{"formula": "AlN(10-10) fully covered with Al–NH2 and N–H groups (one adsorbate per top-layer Al or N)", "case": "band of the bend of NH bonded to three Al (4 modes per cell) at the reacting site before the step N-H* + HfCl4 → N-HfCl3* + HCl, 0.9 nm² cell", "xc": "r2SCAN+rVV10", "intensity-weighted band center in the harmonic approximation [cm^-1]": 962, "harmonic band position after H → D exchange [cm^-1]": 764}